First-principles data

RPBE gives a single Au adatom at an A step (with a square microfacet) of Ir(111) an adatom energy at the step bottom relative to the terrace of -0.617 eV.
DFT-PBEsol gives an isolated Rh atom adsorbed at the B-type ledge of Hf(0001) (triangular microfacet geometry) an adatom energy at the step bottom relative to the terrace of -0.569 eV.